First-principles data

1. a-SiCN:H with 39 at.% H (modeled as Si36N22C28H54), reaction Si-N + H2O → Si-OH + H-N of one molecule with one Si-N bond, at one 1.77 Å bond picked for a low transition state, with the attacked Si bonded to 2 N and 2 C, and the leaving N to 1 H and 2 Si at angles of 116° and 118° to the bond: r2SCAN on r2SCAN+rVV10 geometries (remark: not checked against measurements; the glass is a bond-switching model) energy of the molecular precursor state relative to the gas-phase molecule plus the empty glass -0.29 eV